* Ce2Ni3Os intermetallic (R-3m): DFT (r2SCAN) D(E_F) 1.09 per eV per atom